We ran r2SCAN+rVV10 on Rh3GaAs2 in Pnma and found that its net magnetization is 0.00 μB/atom.